{"compound": "amorphous In-Ga-Zn oxide (In:Ga:Zn = 1:2:1)", "system": "O atom (bonded to 1 In, 2 Ga and 1 Zn; 2.85 Å from the defect) at interstitial H (charge -1; as a hydroxyl; nearest metals Ga at 2.4 Å, Zn at 2.5 Å, Zn at 2.5 Å, In at 2.6 Å and Ga at 2.8 Å)", "method": "HSE06 on r2SCAN geometries", "remark": "such values missed their lab check; a learned potential made the glass; metals trap two of the electrons, and in HSE06 such forms are almost never as stable as charge +1; the sign means little, as η is near 1", "¹⁷O quadrupole coupling C_Q (eQV_zz/h) [MHz]": 3.80}
{"compound": "complex formed by RuCl4 and SiH3N(CH3)2 in the gas phase before they exchange ligands to produce Ru(N(CH3)2)Cl3 and SiH3Cl", "system": "calculated as a singlet", "method": "PBE0-D3(BJ)//ωB97X-D3(BJ)", "remark": "not checked against measurements; a ground state's spin is unsure", "enthalpy relative to the separated reactants at 298 K [kJ mol⁻¹]": -82.7}
{"compound": "hydroxyl-covered β-Ga2O3(010) surface bearing 5.8 terminal and 5.8 bridging OH groups nm⁻²", "system": "reaction O-H* + SnI4 → O-SnI3* + HI (first ligand exchange), periodic surface cell, 1.37 nm²", "method": "transition-state theory on RPBE//r2SCAN+rVV10", "remark": "r2SCAN+rVV10 missed its lab check on barriers; a higher saddle may lie on the way; the products lie above the transition state", "log₁₀ of the rate of crossing the barrier from the gas, per free site, in s⁻¹, at p = 1 Torr and T = 200 °C": -15.6, "log₁₀ of the rate of crossing the barrier from the gas, per free site, in s⁻¹, at p = 1 Torr and T = 300 °C": -12.9, "log₁₀ of the rate of crossing the barrier from the gas, per free site, in s⁻¹, at p = 1 Torr and T = 400 °C": -11.0}
{"compound": "a free-standing (111) film of 5 cation layers cut from polar orthorhombic (Pca21) ZrO2", "system": "polar axis c, with 1 × (Cl⁻ added on the positive face and H⁺ added on the negative face) per 46 Å² cell", "method": "r2SCAN+rVV10", "remark": "not checked against measurements", "in-plane surface stress τ in the direction of the 7.17 Å cell vector (positive in tension) [N/m]": 4.54, "transverse surface stress (90° to the 7.17 Å cell axis, tensile > 0) [N/m]": 2.50, "unsigned shear surface stress along the cell's 7.17 Å side [N/m]": 0.05}
{"compound": "Cu", "space_group": "No. 225", "system": "substitutional Mn on the Cu site at the (111) extrinsic stacking fault", "method": "RPBE on r2SCAN geometries", "remark": "not checked against measurements", "segregation energy at the site closest to the fault plane (negative = bound) [eV]": -0.012}
{"compound": "reaction Ti(CH3)Cl3(g) + 9/2 [Al(CH3)2Cl]2(g) → Al3Ti(s) + 6 Al(CH3)Cl2(g) + 13 CH3(g)", "method": "CCSD(T) with measured sublimation enthalpies and rev-vdW-DF2's formation energy of the solid", "ΔH_r at 298 K [eV]": 26.85}
{"compound": "the gas-phase dissociative electron attachment e⁻ + RuFCl2 → RuFCl + Cl⁻", "method": "r2SCAN-D4//ωB97X-D3(BJ)", "remark": "not checked against measurements", "thermochemical threshold at 0 K [eV]": -0.77}
{"compound": "monoclinic HfO2", "space_group": "P21/c", "system": "C on O's site, on the O site with 3 Hf neighbours at a mean 2.08 Å, net spin 0 μB at charge +4 and 1 μB at charge +3, in a metastable form at charge +3", "method": "HSE06 + one-dimensional multiphonon theory", "remark": "it has rearranged away from the named sites; other routes probably dominate; depends on where the coupling is taken; such values missed their lab check badly, and real capture can be far faster", "electron capture cross-section σ_n at room temperature via direct multiphonon emission, defect charge q = +4 before capture [cm²]": 2e-21, "electron capture cross-section σ_n at 150 K via direct multiphonon emission, defect charge q = +4 before capture [cm²]": 8.8e-22, "electron capture cross-section σ_n at 450 K via direct multiphonon emission, defect charge q = +4 before capture [cm²]": 8.6e-21, "electron trapping coefficient at room temperature via direct multiphonon emission, trap charge state +4 prior to capture [cm³/s]": 1.8e-14, "activation energy of the electron capture cross-section near 300 K, charge state +4 [eV]": 0.07}
{"compound": "non-crystalline SiO2 with 4.1 surface OH groups per square nanometer", "system": "reaction C5H13O3Si* + H* → C5H14O3Si at a full inhibitor layer of trimethoxy(propyl)silane (bound by Si(nPr)(OMe)3 + H* → SiC5H13O2* + CH4O; 2.8 per nm²), simulation cell cross-section 1.45 nm²", "method": "transition-state theory on optB88-vdW//r2SCAN+rVV10", "remark": "r2SCAN+rVV10 missed its lab check on layers' densities and losses; a higher saddle may lie on the way; one patch of a glass that a learned potential made; the slab has a lower form; with estimated vibrations", "log10 of the forward rate constant in s⁻¹ at 250 °C": -20.2}
{"compound": "wurtzite GaN with 12.5% Li and 25% Ti on the cation sublattice", "system": "no applied stress, one SQS realization with cell contents Ga30Ti12Li6N48", "method": "HSE06 hybrid DFT", "remark": "not checked against measurements", "static dielectric tensor component ε_11 = ε_22 at constant strain (3 ∥ c)": 11.12, "static dielectric tensor component ε_33 at fixed strain": 16.33}
{"compound": "amorphous GaZnO_x (Ga/Zn = 1/5)", "system": "Ga atom (neighbours O at 1.82, 1.84, 1.88 and 1.89 Å; nearest metal Zn at 3.05 Å; 2.28 Å from the defect) at interstitial H (charge +1; as a hydroxyl; nearest metals Ga at 2.3 Å, Zn at 2.6 Å, Ga at 2.7 Å, Zn at 2.9 Å and Zn at 3.1 Å)", "method": "HSE06 ΔSCF on r2SCAN geometries", "remark": "not checked against measurements; a learned potential made the glass; without the cell's charged background, about 0.2 eV higher per unit of positive charge", "gallium 2p core-level binding energy minus its mean value in the film without defects [eV]": 0.00}
{"compound": "Ge-H oxidation of Ge(GeH3)2(OH)-H (Ge cluster model) by H2O2(aq)", "system": "oxidation by a one-step mechanism, 1 mol dm⁻³ etchant, 3 explicit water molecules added", "method": "ωB97M-V/SMD//B3LYP-D4", "remark": "this method missed its lab check; B3LYP-D4 and ωB97M-V disagree, so the saddle may be misplaced; probably too high, as this functional overestimates saddles with a long O-O bond; ωB97M-V's barriers for Ge and SiGe are far above those from measured etch rates", "gas-phase ΔE_el part of the activation Gibbs energy at 25 °C [kJ mol⁻¹]": 56.5, "implicit solvation term in ΔG‡ (25 °C) [kJ mol⁻¹]": 47.2, "ZPE contribution to ΔG‡ at 25 °C [kJ mol⁻¹]": -3.0, "thermal correction to ΔH‡ at 25 °C (ZPE not included) [kJ mol⁻¹]": 0.4, "ΔG‡ − ΔH‡ at 25 °C (entropic term, −TΔS‡) [kJ mol⁻¹]": 52.5}
{"compound": "gaseous MoOClI", "system": "name: chloroiodooxomolybdenum", "method": "ωB97X-D3(BJ)", "d(Mo–O) [Å]": 1.637, "d(Mo–Cl) [Å]": 2.268, "d(Mo–I) [Å]": 2.586, "chlorine–molybdenum–iodine angle [degrees]": 121, "chlorine–molybdenum–oxygen angle [degrees]": 122, "iodine–molybdenum–oxygen angle [degrees]": 118}
{"compound": "RhAl (CsCl prototype), Σ5 (310)[001] symmetric tilt GB, Ti on Rh site", "system": "solute at its minimum-energy site, area per solute 0.84 nm²", "method": "r2SCAN meta-GGA", "distance between the titanium solute and its closest aluminum neighbor [Å]": 2.71, "distance between the titanium solute and its closest rhodium neighbor [Å]": 2.81, "local magnetic moment of the Ti solute from Hirshfeld analysis [Bohr magnetons]": 0.75, "atomic volume of the Ti solute (Voronoi) [Å³]": 16.3}
{"compound": "the reaction CH2CHCHCH2O* → CH2CHCCH2O* + H* on Ru(10-11)", "method": "rev-vdW-DF2", "d(C–H) at the transition state for the bond being cleaved [Å]": 1.55, "abs(ν_imag) at the TS, rigid slab [cm⁻¹]": 810, "Q_ads^TS (Bader, net) [e]": -0.99, "ΔE_ZPE‡ for the forward reaction [eV]": -0.11}
{"compound": "C", "space_group": "No. 227", "system": "zirconium on a carbon site at a coherent twin boundary (CTB) on (111), in the q = 0 charge state", "method": "HSE06 on r2SCAN geometries", "remark": "not checked against measurements; a lower structure may be missing", "segregation energy at the site closest to the fault plane (negative = bound) [eV]": -0.120, "segregation energy at the lowest-energy site near the fault (negative = bound) [eV]": -0.548}
{"compound": "a-InGaZnO4", "system": "O atom (bonded to 1 Ga and 2 Zn; 2.48 Å from the defect) at an O vacancy (charge +2; the missing O was bonded to 3 In and 1 Zn; nearest metals Zn at 1.7 Å, In at 2.2 Å, In at 2.3 Å, Ga at 3.1 Å and Ga at 3.3 Å)", "method": "HSE06 on r2SCAN geometries", "remark": "such values missed their lab check; a learned potential made the glass; includes a lasting rearrangement of the glass", "¹⁷O quadrupole coupling C_Q (eQV_zz/h) [MHz]": 7.16}
{"compound": "an extra P atom in amorphous Ti42C17N41", "system": "relaxed from the largest voids, mean over sites", "method": "r2SCAN meta-GGA", "remark": "a learned potential made the glass", "QTAIM charge of P at the equilibrium position [e]": 0.29, "Bader volume of P at rest [Å³]": 17.9, "m_P at the local minimum [Bohr magnetons]": 0.0, "shortest P–X distance (X = any atom), relaxed geometry [Å]": 1.76}
{"compound": "one Br atom on free-standing monolayer h-BN with a four-atom hole (one N and its three neighbours) whose 6 rim atoms are replaced by O", "method": "transition-state theory on rev-vdW-DF2 on r2SCAN+rVV10 geometries", "remark": "not checked against measurements; the atom probably desorbs more easily than it passes; rough, by a factor of ten or more; no tunnelling", "log10 k (k in s⁻¹) for crossing the sheet's penetration barrier at 25 °C, starting from the landing site": -17.2, "log10 k (k in s⁻¹) for crossing the sheet's penetration barrier at 400 °C, starting from the landing site": -1.4}
{"compound": "amorphous HfOF2", "system": "reaction HfCl2* + F* + HCl(g) → HfCl3* + HF(g) at a top Hf atom (originally bonded to 6 F), 1.39 nm² cell", "method": "RPBE//r2SCAN+rVV10", "remark": "not checked against measurements; one site of one small amorphous model", "reaction energy of the ligand uptake step [eV]": 0.58}
{"compound": "oxidative attack of H2O2 on the Ge–S bond of the GeH2(OH)–SGeH3 cluster model of GeS2 in water", "system": "3 additional explicit water molecules, 1 M etchant, stepwise oxidation", "method": "r2SCAN-D4/SMD//B3LYP-D4", "remark": "this method missed its lab check; no saddle was found, so a constrained structure stands in for it", "TS3 free energy referenced to the free reactants (Ge-O bond making, 25 °C) [kJ mol⁻¹]": -107.4}
{"compound": "gaseous BCl3(PH3)", "system": "name: trichloro(phosphine)boron", "method": "ωB97M-V without VV10//ωB97X-D3(BJ)", "remark": "not checked against measurements", "mean static electronic polarizability volume α′ [Å³]": 12.6}
{"compound": "rutile GeO2", "system": "vacancy-vacancy pair (V_O–V_Ge), charge -1, spin 1/2, about Cs symmetry, nucleus: Ge with 6 O at 1.87 to 1.95 Å, 3.36 Å from the atom with the most spin", "method": "DD-PBE0 on HSE06 geometries", "nuclear quadrupole coupling constant C_Q of ⁷³Ge [MHz]": 17.6, "Voronoi atomic spin population ρ [electrons]": 0.000}
{"compound": "gaseous HfOI", "system": "name: iodooxohafnium", "method": "ωB97X-D3(BJ)", "Hirshfeld atomic charge of Hf [e]": 0.65, "Hirshfeld atomic charge of O [e]": -0.48, "Hirshfeld atomic charge of I [e]": -0.17, "Hirshfeld atomic spin population of hafnium": 0.95, "Hirshfeld atomic spin population of oxygen": 0.00, "Hirshfeld atomic spin population of iodine": 0.04}
{"compound": "the gas-phase dissociative ionization e⁻ + PGMEA → CH3OCH2CH(O)CH3⁺ (rearranged) + CH3CO + 2 e⁻", "system": "parent molecule: 1-methoxy-2-propyl acetate", "method": "B2GP-PLYP-D3(BJ)//ωB97X-D3(BJ)", "remark": "this method's mean absolute error is over its lab check's limit", "thermochemical threshold at 0 K [eV]": 9.84}
{"compound": "the reaction BO* → B* + O* on Al-terminated θ-CuAl2(001)", "method": "RPBE//rev-vdW-DF2", "remark": "not checked against measurements", "reaction energy with each species adsorbed separately [eV]": -0.73}
{"compound": "rutile TiO2", "system": "(101) epi layer, imposed strain = 25% of the fully clamped value on RuO2, sp. gr. P21/c", "method": "DFT (PBEsol)", "remark": "not checked against measurements; its symmetry isn't settled", "elastic strain energy relative to the stress-free state [meV per formula unit]": 1.1, "mean of the two in-plane principal stresses (tension taken as positive) [GPa]": -1.3, "in-plane film strain due to the basal lattice mismatch (positive if tensile) [%]": -0.69, "in-plane strain ε_c imposed through lattice constant c (tensile > 0) [%]": 1.31}
{"compound": "non-crystalline TiO2 with 4.1 surface OH groups per square nanometer", "system": "reaction [C4H12NSi]* + Ru(tmm)(CO)3 → [C4H12NSi]Ru(tmm)(CO)2* + CO (Ru(tmm)(CO)3 = tricarbonyl(trimethylenemethane)ruthenium) at a full inhibitor layer of bis(dimethylamino)dimethylsilane (bound by SiMe2(NMe2)2 + H* → SiC4H12N* + C2H7N; 2.0 per nm²), surface cell area 1.46 nm², p = 10 Pa", "method": "transition-state theory on r2SCAN+rVV10", "remark": "not checked against measurements; an unconfirmed saddle; one patch of a glass that a learned potential made; with estimated vibrations", "log10(ν / s⁻¹) of the reaction out of the adsorbed state at 250 °C": 12.5, "base-10 logarithm of the unimolecular rate constant from the adsorbed state in s⁻¹ at 250 °C": -5.4}
{"compound": "cyclo[CCCCHCH(O)CH] adsorbed on Mo(110)", "method": "rev-vdW-DF2", "remark": "this method missed its lab check; some starts fell apart, so it may be short-lived", "ΔE_form with H2O, CH4 and H2 gases as the energy reference [eV]": 5.74}
{"compound": "amorphous InGaO_x (In/Ga = 1/1)", "system": "Ga atom (neighbours O at 1.86, 1.93, 1.93, 1.94 and 2.01 Å; nearest metal In at 2.98 Å), melt-quench model no. 2, without defects", "method": "HSE06 ΔSCF on r2SCAN geometries", "remark": "not checked against measurements; a learned potential made the glass", "gallium 2p core-level binding energy minus its mean value in the film without defects [eV]": -0.33}
{"compound": "non-crystalline Al2O3 with 7.2 surface OH groups per square nanometer", "system": "reaction C6H5S* + H2 → PhSH + H* at a full inhibitor layer of benzenethiol (bound by PhSH + OH* → C6H5S* + H2O; 2.7 per nm²), simulation cell cross-section 1.11 nm²", "method": "ωB97M-V//r2SCAN+rVV10", "remark": "r2SCAN+rVV10 missed its lab check on layers' densities and losses; one patch of a glass that a learned potential made; the reference surface relaxed to a lower form; the slab has a lower form", "E(adsorbed products) − E(separated reactants) [eV]": 0.72, "E(separated products) − E(separated reactants) [eV]": 1.83, "by-product desorption energy [eV]": 1.11}
{"compound": "amorphous multicomponent oxide with In, Ga and Zn cations in a mole ratio of 2:1:1", "system": "O atom (neighbours In at 2.06 Å (which has 5 O), In at 2.13 Å (4 O), In at 2.25 Å (6 O), In at 2.38 Å (5 O); 2.56 Å from the defect) at interstitial H (charge -1; as H on metal; nearest metals In at 1.9 Å, In at 2.0 Å, Ga at 3.2 Å, Ga at 3.3 Å and In at 3.3 Å)", "method": "LAK on r2SCAN geometries", "remark": "such values missed their lab check; a learned potential made the glass; usually not the lowest form at this charge", "¹⁷O quadrupole coupling C_Q (eQV_zz/h) [MHz]": 1.45, "EFG tensor asymmetry": 0.30}